Q: What does HSE06 ΔSCF on r²SCAN geometries give for an O atom (of a hydroxyl; neighbours Zn at 1.98 Å (which has 4 O), In at 2.09 Å (5 O), In at 2.52 Å (6 O); H at 0.977 Å; 0.98 Å from the defect) at interstitial H (charge -1; as a hydroxyl; nearest metals In at 2.4 Å, In at 2.5 Å, In at 2.6 Å, Zn at 2.6 Å and In at 2.9 Å) in amorphous In-Zn oxide (In:Zn = 2:1) (remark: a learned potential made the glass; the structure isn't a minimum in HSE06; it may ionize in a larger cell; metals trap two of the electrons, and in HSE06 such forms are almost never as stable as charge +1; includes a lasting rearrangement of the glass; without the cell's charged background, about 0.2 eV higher per unit of positive charge)?
A: The O 1s core-level shift (CLS) from the mean O binding energy in the pristine film is 1.33 eV.